Calculations on CuIrMg4 (space group I422) with SevenNet-0 (machine-learned potential) yield a volume per atom of 18.1 Å³/atom.

Calculations on NiPtCo2 (space group I4/mmm) ((100)-plane biaxial strain: -3%) with EAM (force field) yield a volume per atom of 11.5 Å³/atom.